DFT results

When N-vacancy defect near the interface between Al2O3 and Al0.25Ga0.75N(0001) (interface 1 (Al2O3 on Ga-polar Al0.25Ga0.75N(0001)), 1.5 Å into the Al0.25Ga0.75N) is calculated with TASK (remark: one site in one model; a metastable level in HSE06; the defect moves or rebonds away from this site; the same calculation in HSE06 missed its lab check), the transition level above valence band of Al0.25Ga0.75N (+2/+1) is 1.14 eV. We ran TASK on an N dangling bond (backed by two Si) with added F near the interface of Si3N4 on the polar faces of Al0.25Ga0.75N (1.8 Å into the amorphous Si3N4 from interface 2, the N face, (000-1), of Al0.25Ga0.75N against Si3N4) (remark: one site in one model; a metastable level in HSE06; the glass itself may hold the carrier; a lower structure may be missing; a nearby site is lower; a lower state of another sort isn't counted; the carrier is trapped on other atoms nearby; the same calculation in HSE06 missed its lab check) and found that its transition level above valence band of Al0.25Ga0.75N (+1/0) is 0.78 eV. When a Ga vacancy near the interface of SiO2 on the polar faces of Al0.25Ga0.75N (3.9 Å deep in Al0.25Ga0.75N from interface 2, the N-polar (000-1) face of Al0.25Ga0.75N in contact with SiO2, 4-fold N coordinated) is calculated with r2SCAN meta-GGA (remark: one site in one model; a metastable level in HSE06; a broken-symmetry spin state; the same calculation in HSE06 missed its lab check), the transition level above valence band of Al0.25Ga0.75N (+1/0) is 0.27 eV.